HfTa3CN2 (Imm2, orthorhombic); PBEsol; average DOS within approximately ±0.2 eV of the Fermi level 0.412 states/eV per atom
Bi4Se7S (Cm, monoclinic), uniaxially strained by -2.4% along [010]; r2SCAN+rVV10; hole effective mass mh* harmonically averaged over directions 0.259 m_0
V2MoS6 (P-1, triclinic); PBEsol+DMFT; maximum dynamically screened moment of a d shell in the paramagnetic state 0.616 Bohr magnetons; max. instantaneous d moment 1.862 Bohr magnetons; quasiparticle mass enhancement factor m*/mb 1.427
Fe4IrCuGe2 (P-4m2, tetragonal); HSE06; calculated VBM–CBM gap 0.00 eV
Mn2SbBi (R-3m, rhombohedral), cell parameters taken from Sc2SbBi; PBEsol; B0 30 GPa
Fe2CoPd (Cmmm, orthorhombic); PET-OMat-S (machine-learned potential); G_VRH 51.10 GPa; Hill-averaged Young's modulus 139.3 GPa; Poisson's ratio (Hill) 0.363; vL (polycrystal) 5.130 km s⁻¹; polycrystalline shear wave velocity 2.378 km s⁻¹; elastic-constant Debye temperature TD 341.5 K
Ti2Ag3 (I4/mmm, tetragonal), pressurized to 10 GPa; LDA; magnetization M 0.00 μ_B/atom
LaZrPd6 (P4/mmm, tetragonal); r2SCAN; average DOS within approximately ±0.2 eV of the Fermi level 0.176 states/eV per atom
Sc6Sn2S (P-3m1, trigonal); BEEF-vdW; average DOS within approximately ±0.2 eV of the Fermi level 1.127 states/eV per atom
Sb2InSn (P4/mmm, tetragonal), (001)-plane biaxial strain: -2%; LDA (remark: doubtful: the k-mesh, or the interpolation on it, may be too coarse); average DOS within approximately ±0.2 eV of the Fermi level 0.515 states/eV per atom; average Fermi velocity 8.795 10⁵ m/s
SrPbCl6 (R-3, rhombohedral); optPBE-vdW (remark: doubtful); hole effective mass mh* harmonically averaged over directions 4.130 m_0
VSe2 (P63mc, hexagonal), cell parameters taken from TaSe2; LDA; average DOS within approximately ±0.4 eV of the Fermi level 0.612 states/eV per atom; degree of spin polarisation around EF -23.35 %; highest spin moment of any atom 0.741 Bohr magnetons
C12H12S4 (C2/m, monoclinic), pressurized to 4.5 GPa; rVV10; volume per atom 9.3 A^3/atom
Sc6WO12 (R-3, rhombohedral), pressurized to 3 GPa; LAK; hole effective mass mh* harmonically averaged over directions 1.199 m_0
n = 3 Ruddlesden–Popper Sr4Ti3O10, pressurized to 9 GPa; r2SCAN; volume per atom 12.1 A^3/atom
BaSrAu3Pb4As (Pmm2); r2SCAN; average DOS within approximately ±0.2 eV of the Fermi level 0.476 states/eV per atom
Y2Ag (P-62m, hexagonal), pressurized to 2 GPa; vdW-DF-cx; average DOS within approximately ±0.2 eV of the Fermi level 0.812 states/eV per atom
La2YLi3O6 (C2/m); PBEsol; average of the 2 shortest interatomic distances from the Li site 1.782 Å
Cd3SnSi2O8 (C2/m, monoclinic), cell parameters taken from Mg3SnSi2O8; r2SCAN; median optical excitation energy 8.160 eV
Nb2Mo2CN3 (P3m1, trigonal); PBEsol; volume per atom 10.4 A^3/atom
Ti3Nb2Ru3 (Cmmm, orthorhombic), applied [010]–[100] shear of +3%; vdW-DF-cx; average DOS within approximately ±0.2 eV of the Fermi level 0.727 states/eV per atom
Al3B4Sb5As2 (Imm2, orthorhombic); mBEEF; calculated VBM–CBM gap 0.00 eV
Hf5N4 (I4/m, tetragonal), (110)-plane biaxial strain: -2.4%; r2SCAN; energy difference ΔE with respect to the unstrained lattice 23.55 meV/atom; ⟨σ∥⟩ (tension positive) -12.39 GPa
BaSrBi4O8 (Cm, monoclinic); rev-vdW-DF2; volume per atom 18.8 A^3/atom
Cs4RbAgO2Se (P4/mmm, tetragonal); SOGGA11; electron effective mass 0.79 m_0
FeCuGa2 (P4/mmm, tetragonal); LDA (remark: doubtful: it relaxed to a cell whose proportions differ from the given one's by over 8%); volume per atom 11.9 A^3/atom
TiRuO4 (C2/m, monoclinic); r2SCAN; ΔEf -2.14 eV/atom
Zr2CrAu (P4/mmm); r2SCAN; volume per atom 18.3 A^3/atom
Cs4Au2SbP (Amm2, orthorhombic); HSE06; calculated VBM–CBM gap 1.57 eV
ScAgCu2F8 (I-4, tetragonal); PBE0; highest spin moment of any atom 0.852 Bohr magnetons
GdCdAsO (P4/nmm), on the lattice of GdZnAsO; HSE06; highest spin moment of any atom 6.846 Bohr magnetons
CrPt9Au2 (P4/mmm, tetragonal); LDA (remark: doubtful: it includes the strain energy of another functional's geometry); ΔEf -0.03 eV/atom